Calculated properties

We ran HSE06-D3(BJ)//r2SCAN+rVV10 on the etch step (*Si)2(*SiH)SiF + HF(g) → (*Si)(*SiH)SiF2 + *SiH (HF breaking the Si-Si back bond; doped with P; P in place of a subsurface Si, two bonds from the site) on (2×1)-reconstructed Si(100) surface with each dimer atom capped by a single H (1.18 nm² cell) (remark: not checked against measurements; a state is metallic, and so sensitive to the k-mesh; for very heavy doping, and the dopant's effect is uncertain by about 0.1 eV; its electronic state is in doubt) and found that its product energy relative to the separated reactants is -0.47 eV.
We ran r2SCAN+rVV10//rev-vdW-DF2 on cyclo[C(CH₃)(O)CHCHCHCH]* + * → cyclo[C(CH₃)(O)CHCCHCH]* + H* over Rh(100) (remark: not checked against measurements) and found that its reaction energy relative to isolated adsorbed species, without coadsorbate interactions is 0.39 eV.